Nb,N-codoped polar orthorhombic Hf0.5Zr0.5O2 (Pca2₁) with Nb on 6.25% of cation sites and N on 3.12% of anion sites, stress-free, one quasi-random Hf15Zr15Nb2O62N2 cell by r²SCAN+rVV10 (remark: not checked against measurements) → ⟨ε_∞⟩ 5.10
chlorine substituting for oxygen in amorphous indium gallium zinc oxide (In:Ga:Zn = 2:3:1), mean over sites by DD-PBE0 (remark: a learned potential made the glass; not checked against measurements; some of its traps are shallow in r2SCAN, and may ionise in a larger cell) → charge-state transition level (-1/+1) under the CBM -0.10 eV
amorphous InGaZnO4 (a-InGaZnO4), O atom (bonded to 1 Ga and 2 Zn; 3.39 Å from the defect) at an O vacancy holding two H (charge +2; as one H on metal and a hydroxyl; the missing O was bonded to 1 Ga and 3 Zn; nearest metals Zn at 1.8 Å, Zn at 1.9 Å, Zn at 2.7 Å, Ga at 3.1 Å and In at 3.4 Å) by HSE06 on r²SCAN geometries (remark: such values missed their lab check; a learned potential made the glass) → oxygen-17 quadrupolar coupling C_Q 3.86 MHz
Si0.5Ge0.5(001)-(2×1) at the Si in-plane lattice parameter (ε = −2.0%), otherwise clean, reaction PH* → P* + H* (decomposition of an adsorbed fragment; the group's H moves to a surface Ge atom that is bonded to its site) bridging neighbouring atoms of two dimers in one row (Si and Si), 2.36 nm² cell by transition-state theory on HSE06-D3(BJ)//r²SCAN+rVV10 (remark: r2SCAN+rVV10 missed its lab check on barriers; one random arrangement of the alloy; the reference surface relaxed to a lower form) → log k (base 10, s⁻¹), 400 °C 3.2, log k (base 10, s⁻¹), 600 °C 5.4, log k (base 10, s⁻¹), 800 °C 6.8, log k (base 10, s⁻¹), 1000 °C 7.8
interstitial H in amorphous In-Ga-Zn oxide (In:Ga:Zn = 1:4:1), charge -1, as a hydroxyl whose O is bonded to Ga at 1.87 Å, In at 2.13 Å, with the next O 1.77 Å from H by DFT (r2SCAN) (remark: a learned potential made the glass; this method's wavenumbers just missed their lab check) → harmonic wavenumber of the O–H stretching mode 3310 cm-1, r(O–H) 0.984 Å, Q_B(H) 0.63 e
self-trapped-hole peroxide state (q = +2) in a-In-Ga-Zn-O with In:Ga:Zn = 2:1:3, on atoms within a few Å of an O site at the top of the valence band, originally bonded to Zn at 1.88 Å, Zn at 1.91 Å, Zn at 1.93 Å, Zn at 1.99 Å by HISS (remark: a learned potential made the glass; not checked against measurements, and a related check on crystals missed; one site in one model) → charge-state transition level (0/+2) under the CBM 1.82 eV, charge-state transition level (0/+2) referenced to the VBM 1.18 eV
hexagonal La2Ni2I [#187], r2SCAN structure by PBEsol + Boltzmann transport with a constant mean free path (remark: not checked against measurements; without dispersion, so weakly bound layers or chains may lie too far apart) → three-axis average of the transverse orbital MR at a field-mean free path product of 100 T nm 2.3 %, three-axis average of the transverse orbital MR at a field-mean free path product of 1000 T nm 57 %, longitudinal orbital magnetoresistance Δρ/ρ at Bℓ = 100 T nm, averaged over three axes 0.62 %, longitudinal orbital magnetoresistance Δρ/ρ at Bℓ = 1000 T nm, averaged over three axes 12 %
bare (100) face of TiN, C atom (bonded to 2 H and 2 C; one of 2 alike) of intact adsorbed trimethyl(pyrrolidino)silane, coverage 0.86 per nm² by PBEsol ΔSCF on r²SCAN+rVV10 geometries (remark: its lab check passed, but had no case like this; the hole is probably overscreened in this small cell) → C 1s XPS peak position on a Fermi-referenced binding-energy scale calibrated with one measured line 286.38 eV
β-Si3N4, As substituting for Si (AsSi), net spin 1 μB at charge 0 and 0 μB at charge -1, in a metastable form at charge -1 by DFT (r2SCAN) (remark: one charge is never the lowest (negative U)) → total mass-weighted distortion ΔQ (0/-1) 3.31 amu^½ Å, maximum ionic displacement between the 0 and -1 charge states 0.61 Å
wurtzite AlN alloyed with Y at 33.3% of the cation sites, stress-free, one quasi-random Al32Y16N48 cell, uniform polarization reversal through the layered hexagonal structure by r²SCAN+rVV10 (remark: this method missed its lab check; real films switch at far lower fields) → forward-switching intrinsic E_c, from the steepest gradient of the energy–polarization path 23.3 MV/cm, intrinsic switching field from the maximum slope of the energy path, backward 25.3 MV/cm
monoclinic Ga2O3, O–O complex (O_i–O_i), charge -1, spin 1/2, about Ci symmetry, nucleus: Ga with 6 O at 1.92 to 2.08 Å, 4.4 Å from the atom with the most spin, mean of 2 alike by hybrid DFT (HSE06) (remark: this charge is never the stable one; the isotropic part lacks core polarization) → ⁶⁹Ga principal hyperfine coupling constant (smallest in magnitude) 4.67 MHz, ⁶⁹Ga A-tensor eigenvalue of intermediate magnitude 4.74 MHz, ⁶⁹Ga A-tensor eigenvalue of largest magnitude 7.64 MHz
2H-AlN, Ca substituting for Al (CaAl), charge -1, atom: N with 3 Al at 1.82 to 1.83 Å and 1 Ca at 2.19 Å, 2.2 Å from the defect by PBEsol ΔSCF on r²SCAN geometries (remark: such values missed their lab check) → N 1s XPS chemical shift relative to the defect-free host -1.41 eV
monoclinic (P21/c) HfO2 with Ca on 3.12% of the cation sites and compensating vacancies on 1.56% of the O sites, clamped to the polar phase's (111) plane at 0% biaxial strain, in its own lowest orientation, one quasi-random Hf31CaO63 cell by r²SCAN+rVV10 (remark: the monoclinic phase is strongly distorted) → effective coordination number of Ca 5.7, average bond distance of Ca to its bonded neighbors 2.280 Å, effective coordination number of Hf 6.2, average bond distance of Hf to its bonded neighbors 2.110 Å, effective coordination number of O 3.2, average bond distance of O to its bonded neighbors 2.116 Å
gas-phase reaction InI3 + H2O → InI2(OH) + HI by ωB97M-V//PBE0-D3(BJ) (remark: not checked against measurements) → heat of reaction at 298 K (ΔH, negative if exothermic) 109.6 kJ mol⁻¹, ΔG_r at 298 K and 1 bar 105 kJ mol⁻¹, ΔG_r at 500 K and 1 bar 100 kJ mol⁻¹, ΔG_r at 700 K and 1 bar 95 kJ mol⁻¹
lanthanum-doped tetragonal HfO2 (P42/nmc), 6.25% of cation sites, with O vacancies on 1.56% (compensating) plus 3.12% (uncompensated) of O sites, stress-free, one quasi-random Hf30La2O61 cell by hybrid DFT (HSE06) (remark: the same calculation in r2SCAN+rVV10 missed its lab check; the tetragonal cell is distorted, and is tetragonal only on average) → ε_r^S (static, mean) 34.6, lowest principal low-frequency permittivity at constant strain, electronic plus ionic 26.1, second-largest principal static permittivity at constant strain 30.8, maximum principal value of the clamped static dielectric tensor (constant strain) 46.9
gaseous Mo(NtBu)(NH2)2⁻, doublet, anion of: diamido(tert-butylimido)molybdenum by B2GP-PLYP-D3(BJ)//ωB97X-D3(BJ) → electronic energy difference E(quartet) − E(doublet) 0.58 eV
La replacing Si in the TaN(001) / a-SiO2 / TaN(001) stack with 4.0 O atoms per nm² in excess, 3.7 Å from the electrode's outer plane at interface 1, in the amorphous SiO2, at a site bonded to 4 O, 8.0×10¹³ per cm² by DFT (r2SCAN) (remark: one site in one model; includes another atom's leaving its site; not checked against measurements) → formation energy at the electrode's Fermi level (against double hcp La and Si) -2.81 eV
third intermediate in the aqueous cleavage of the Si-O bond of Si(OSiH3)2(OH)-OSiH3 (a cluster model of SiO2) by HF with HCl, 3 further explicit waters, etchant at 1 mol/L, its parts already together, associative path; at this point: adduct by ωB97M-V/SMD//B3LYP-D4 → bond order (Wiberg) of the Si–O linkage to the departing fragment 0.34, charge of the central Si in Knizia's intrinsic atomic orbital scheme 1.92 e, IAO charge on the leaving O -0.84 e, WBI of the newly formed Si–F bond 0.51
CH3C(CH3)O* on Cu(111) by RPBE//rev-vdW-DF2 (remark: the same calculation in rev-vdW-DF2 missed its lab check) → adsorption energy E_ads (negative = bound) 0.22 eV, reaction energy to form it from the gases CH4, H2O and H2 3.40 eV
hexagonal WAl5 (10-11) surface [#182], outer planes as cut: Al/Al/Al/Al at depths of 0.0/0.3/0.6/1.0 Å, number 2 by rising energy of 3 such terminations, which differ deeper down by r²SCAN+rVV10//rev-vdW-DF2 (remark: not checked against measurements) → surface energy γ (at mid-range chemical potentials) 1.81 J/m²
the gas-phase insertion SiH3N(CH3)2 + SiCl2 → CH3N(CH3)SiH2SiHCl2 by transition-state theory with Eckart tunneling on ωB97M-V//ωB97X-D3(BJ) (remark: this method missed its lab check on rates; may be far slower at low pressure) → log10 per-collision reaction probability (HPL, 100 °C) -11.6, log10 per-collision reaction probability (HPL, 200 °C) -10.4, log10 per-collision reaction probability (HPL, 300 °C) -9.6, log10 per-collision reaction probability (HPL, 400 °C) -9.1
GaN(10-10), with one NH2 on each top Ga and one H on each top N, Cl atom (in Cl3Hf; bonded to Hf; accepting an H bond from N; one of 3 alike) of the adsorbed product of the step N-H* + HfCl4 → N-HfCl3* + HCl, coverage 1.01 per nm² by r²SCAN ΔSCF on r²SCAN+rVV10 geometries (remark: its lab check passed, but had no case like this; the product may have lower forms) → chlorine 2p3/2 ionisation energy referred to the adsorbate-free surface's vacuum level after calibration against a single measured line 202.74 eV
hexagonal YPt2Sn [#194], r2SCAN structure by PBEsol + Boltzmann transport with a constant mean free path (remark: the same calculation in r2SCAN missed its lab check; so anisotropic that a polycrystal's value can lie far from the mean) → apparent Hall density at T = 295 K based on the magnitude of the average R_H 2.24 ×10²² cm⁻³, μ_H(295 K) per nm of mean free path 1.93 cm²/(V s)
an isolated pair of neutral Co and Y atoms, lowest electronic state found by scalar-relativistic r²SCAN → energy of the next electron configuration found above the lowest at 1.3 Å separation 0.78 eV, energy of the next electron configuration found above the lowest at 1.4 Å separation 0.76 eV, energy of the next electron configuration found above the lowest at 1.5 Å separation 0.80 eV, energy of the next electron configuration found above the lowest at 1.6 Å separation 0.87 eV, energy of the next electron configuration found above the lowest at 2 Å separation 0.34 eV